First-principles data

Q: What does Boltzmann equation in r2SCAN, with Al's mass set to 65.4 give for Zn2AlO2N in Cmc2_1, no. 36 (temperature: 300, grain: 20, mass of: Al, mass: 65.4)?
A: The Tr(κ_ph)/3 at room temperature from the phonon Boltzmann equation at the r2SCAN level, with one atomic species assigned a different mass is 30.80 W/mK, the r2SCAN Boltzmann-transport lattice thermal conductivity κ_l along the best-conducting direction at room temperature after mass substitution on one element is 33.25 W/mK, the smallest principal component of the lattice thermal conductivity tensor at room temperature from the Boltzmann transport equation with r²SCAN and a modified mass for one element is 27.63 W/mK, the ratio of maximum to minimum directional lattice thermal conductivity at room temperature from the Boltzmann transport equation with r2SCAN and an altered atomic mass for one element is 1.20, the isotopically pure average lattice thermal conductivity at room temperature (r2SCAN, BTE, one element's mass changed) is 32.10 W/mK and the mean phonon Γ/ω at room temperature (r2SCAN BTE, atomic mass of one species altered) is 1.10 %.

Q: What does HSE give for magnesium zirconate (MgZrO3) in R3c, no. 161?
A: The computed smallest valence-to-conduction band separation at the same k-point is 6.46 eV and the computed energy gap including spin-orbit interaction is 6.44 eV.